Calculated properties

BiSbS3 (P-1), neutral Li interstitial, 30-atom cell, from the pure elements; DFT (LDA) (remark: doubtful: it includes the strain energy of another functional's geometry); E_form -1.33 eV
TaSiC2 (#156), C_{i}^0, 36-atom simulation cell, with respect to the elemental phases; DFT-PBE; E_form 2.13 eV
Ge2Si5 (#8), Ge_{Si}^0 (site 2 of 10), in the silicon-rich limit, using a cell of 42 atoms; MACE-MPA-0 (machine-learned potential); E_form 0.02 eV
SnPtTe4 (P2/m), neutral Sn-on-Pt antisite, 24-atom cell, from the pure elements; optB88-vdW; E_form 0.72 eV
WMo3N4 (#187), Vac_{Mo}^0 (site 1 of 2), 32-atom simulation cell, with respect to the elemental phases; DFT-PBE; E_form 0.82 eV
3C-SiC (#216), H_{i}^0, in the silicon-rich limit, using a cell of 54 atoms; PET-OMAD-S (machine-learned potential); E_form 1.57 eV
SiGe3N4O2 (#1), Vac_{Ge}^0 (site 3 of 3), 30-atom simulation cell, with respect to the elemental phases; DFT-r2SCAN (remark: doubtful: it includes the strain energy of another functional's geometry); E_form 9.90 eV
HfZr3N4 (Imm2), neutral Hf vacancy, 32-atom cell, from the pure elements; PET-MAD-S 1.6 (machine-learned potential); E_form 4.50 eV
rhombohedral Sb (R-3m), neutral Sb vacancy, 32-atom cell, from the pure elements; DFT-PBE (remark: doubtful: it includes the strain energy of another functional's geometry); E_form 1.11 eV [measured: Sb (rhombohedral, R-3m): vacancy formation energy 1.4 eV]
Ba2AlTaO6 (#225), Vac_{Ta}^0, 40-atom simulation cell, with respect to the elemental phases; MACE-MPA-0+D3(BJ) (machine-learned potential); E_form 16.43 eV
CoNiCu4 (#166), Cu_{Ni}^0, 24-atom simulation cell, with respect to the elemental phases; DFT-PBE; E_form -0.15 eV
PtCs2Cl3F3 (#42), neutral Cl-on-Pt antisite, 36-atom simulation cell, with respect to the elemental phases; r2SCAN+rVV10 (remark: doubtful: it includes the strain energy of another functional's geometry); E_form 5.63 eV
SiGe (#44), Vac_{Ge}^0, (110) biaxial strain ε = -1.2%, 32-atom cell, Si-rich limit; MACE-MPA-0 (machine-learned potential); E_form 2.55 eV
SnGe13Si2 (#156), Vac_{Sn}^0, 64-atom simulation cell, with respect to the elemental phases; DFT-PBE (remark: doubtful); E_form 1.36 eV
ZrRuO4 (#65), Vac_{Zr}^0, 24-atom simulation cell, with respect to the elemental phases; DFT-PBEsol (remark: doubtful: it includes the strain energy of another functional's geometry); E_form 10.29 eV
Al2AsBi (#156), As_{Al}^0 (next to 1 As and 3 Bi), 36-atom simulation cell, with respect to the elemental phases; DFT-PBE; E_form 1.06 eV
spinel CdGa2O4, Cd_{Ga}^0, 28-atom simulation cell, with respect to the elemental phases; DFT (LDA) (remark: doubtful: it includes the strain energy of another functional's geometry); E_form 3.79 eV
B2 MgTl (#221), Tl_{i}^0, in the thallium-rich limit, using a cell of 32 atoms; DFT-PBEsol; E_form 2.14 eV
MgBC (P-6m2), neutral C-on-B antisite, 36-atom cell, from the pure elements; PET-OMat-S (machine-learned potential); E_form 2.36 eV
La5YO9 (R3), neutral O vacancy (site 5 of 5), 30-atom cell, from the pure elements; DFT-PBE (remark: doubtful: it includes the strain energy of another functional's geometry); E_form 6.62 eV
Au5Cd8 (#217), Vac_{Au}^0 (12-fold site), in the cadmium-rich limit, using a cell of 26 atoms; DFT-PBE (remark: doubtful); E_form 0.00 eV
GeBiSbTe4 (C2/m), neutral O interstitial, 42-atom cell, from the pure elements; MACE-MPA-0 (machine-learned potential) (remark: doubtful: it includes the strain energy of another functional's geometry); E_form -0.96 eV
LaYGeO5 (Pc), neutral Ge vacancy (site 1 of 2), 32-atom cell, from the pure elements; DFT-r2SCAN; E_form 9.64 eV
AgTaS3 (#63), Vac_{Ta}^0, 30-atom simulation cell, with respect to the elemental phases; PET-MAD-S 1.6 (machine-learned potential); E_form 5.72 eV